Computed values

rhombohedral MgPSe₃ in R3̄ by SevenNet-0+D3(BJ) (machine-learned potential) -> ΔHf -0.63 eV atom⁻¹
Au5In2Bi2 in P-3m1 by WC (remark: doubtful: it includes the strain energy of another functional's geometry) -> ΔHf -0.07 eV atom⁻¹
SnPd in Pnma by DFT (PBEsol) (remark: doubtful) -> ΔHf -0.58 eV atom⁻¹
monoclinic Ca₈Ni₃Pt in Pm by r2SCAN meta-GGA -> ΔHf -0.25 eV atom⁻¹
orthorhombic CaSnBi₂O₈ in Cmmm by vdW-DF-cx -> ΔHf -1.43 eV atom⁻¹
tetragonal Ir₂PbB₂ in I4/mmm by DFT-LDA (remark: doubtful: it includes the strain energy of another functional's geometry) -> ΔHf 0.05 eV atom⁻¹
trigonal Ti₉Cd₃CN₂ in P3̄m1 by HSE06 hybrid DFT -> ΔHf -0.74 eV atom⁻¹
hexagonal ScMo₂B₆ in P6/mmm by r²SCAN+rVV10 -> ΔHf -0.59 eV atom⁻¹
trigonal Hg₂Be₂SeTe₃ in P3m1 by r2SCAN meta-GGA -> ΔHf -0.26 eV atom⁻¹
monoclinic Li₂BaGeS₃Se in Cm by SCAN (remark: doubtful: it includes the strain energy of another functional's geometry) -> ΔHf -1.43 eV atom⁻¹
hexagonal Li₃Y₃AgCuZn in P6̄ by mBEEF (remark: doubtful: it includes the strain energy of another functional's geometry) -> ΔHf -0.22 eV atom⁻¹
CoAl2Si2 in C2/m by mBEEF (remark: doubtful: it includes the strain energy of another functional's geometry) -> ΔHf -0.23 eV atom⁻¹
BaGaBO4 in Pnma by DFT (PBEsol) -> ΔHf -2.52 eV atom⁻¹
rhombohedral B₃Al₅As₃P₅ in R3m by HSE06 hybrid DFT (remark: doubtful: it includes the strain energy of another functional's geometry) -> ΔHf -0.30 eV atom⁻¹
TaPd in Pm-3m by DFT-LDA -> ΔHf -0.04 eV atom⁻¹
triclinic PtSnSe₃ in P1, P1 order by MACE-MPA-0 (machine-learned potential) (remark: doubtful: it includes the strain energy of another functional's geometry) -> ΔHf -0.19 eV atom⁻¹
orthorhombic Mo₃Rh₄Ni in Cmm2 by vdW-DF-cx (remark: doubtful: it includes the strain energy of another functional's geometry) -> ΔHf -0.07 eV atom⁻¹
Ni2FeGaN in P4/mmm by DFT-LDA (remark: doubtful: it includes the strain energy of another functional's geometry) -> ΔHf -0.35 eV atom⁻¹
tetragonal Ti₂Nb₃Ru₅ in P4/mmm by DFT (PBEsol) -> ΔHf -0.41 eV atom⁻¹
tetragonal C₄H₁₂Br₂CuN₂₀ in P4nc by SevenNet-l3i5+D3(BJ) (machine-learned potential) -> ΔHf -0.08 eV atom⁻¹
cubic WGaBr₆ in F4̄3m by r2SCAN meta-GGA -> ΔHf -0.63 eV atom⁻¹
LaAg5S4 in C2/m by HSE06 hybrid DFT (remark: doubtful: it includes the strain energy of another functional's geometry) -> ΔHf -0.68 eV atom⁻¹
AuAlS2 in P42/m by DFT-LDA (remark: doubtful: it includes the strain energy of another functional's geometry) -> ΔHf -0.64 eV atom⁻¹
trigonal CoAg₄Cu₅ in P3m1 by MS-PBEl (remark: doubtful: it includes the strain energy of another functional's geometry) -> ΔHf 0.16 eV atom⁻¹